Computed values

compound & space group & system & method & remark & result \\
\hline
CuGaSTe & I2₁2₁2₁ & - & PET-OMAD-S (machine-learned potential) & - & bulk modulus 64 GPa \\
MnZnAl₄Te₈ & C2 & - & PBEsol & - & formation enthalpy -0.33 eV/atom \\
Cd₄Hg₂SeTe₅ & P3m1 & biaxially strained by -1.2% in the (0001) plane & MACE-MPA-0 (machine-learned potential) & - & energy difference ΔE with respect to the unstrained lattice 2.182 meV atom⁻¹; ⟨σ∥⟩ (tension positive) -0.824 GPa \\
PdIn₃ & Pm3̄m & lattice parameters set to PdCd₃ values & LAK & - & calculated bandgap energy 0.00 eV \\
CdSn₅S₆ & Pm & biaxially strained by -0.75% in the (010) plane & r²SCAN+rVV10 & - & longest S–X distance (X = first-shell neighbor) 3.206 Å; strain component in the direction normal to (010) 0.422 % \\
PdTaNbTe₆ & - & 2D slab & PBEsol & doubtful & near-Fermi-level density of states (DOS, window half-width ≈ 0.2 eV) 0.252 states/eV per atom \\
ordered Zr₀.₅Hf₀.₅S₂ & P4̄m2 & - & PBEsol & - & V/N 19.9 Å^3/atom \\
ordered In₁.₅Al₁.₅NSb₂ & P3m1 & - & PET-MAD-S 1.6 (machine-learned potential) & - & lowest optical-branch frequency at the BZ center (negative for an imaginary mode) 24.78 cm-1 \\
ordered In₀.₅Ga₀.₅As & P3m1 & biaxially strained by -2% in the (101̄0) plane & PET-OMat-S (machine-learned potential) & - & lowest optical-branch frequency at the BZ center (negative for an imaginary mode) 39.44 cm-1 \\
cubic ZnZrF₆ & - & - & PBE & - & density 3.319 g cm⁻³; mean nearest-neighbour (NN) spacing 2.027 Å; a-axis lattice constant 8.151 Å; ⟨d⟩ from the Zn site to its 6 NNs 2.052 Å \\
B₃AlN₂P₂ & P3m1 & - & PBEsol & - & lowest optical-branch frequency at the BZ center (negative for an imaginary mode) 162.6 cm-1 \\
AlBNP & P6̄m2 & - & PBE+D3(BJ) & - & Hill shear modulus 50.17 GPa; E_Hill 125.8 GPa; elastic stiffness constant C11 445.0 GPa; elastic stiffness constant C12 166.6 GPa; elastic stiffness constant C13 0.16 GPa; elastic stiffness constant C33 34.10 GPa \\